First-principles data

crystal	symmetry	method	theoretical density [g/cm³]	nearest-neighbor distance averaged over all atoms [angstrom]	unit-cell parameter a [angstrom]	cell length b [angstrom]	lattice parameter c [angstrom]	interaxial angle β in the conventional cell [deg]
KNaIn2Br4	P2/m	HSE06 hybrid DFT	3.623	3.199	7.962	4.596	8.101	109.1